DFT results

| Formula | System | Theory | Remark | Minimum Ta–N distance [Å] | Mean Δ(bond vector) far from dopants [Å] |
|---|---|---|---|---|---|
| a free-standing (101) film of 6 cation layers cut from anatase (I41/amd) TiO2 | 2×1 cell, bare, doped with 1 Ta for Ti and 1 N for O per 39 Å² cell, dopants in the outermost cation layer | r²SCAN+rVV10 | not checked against measurements | 2.03 | 0.01 |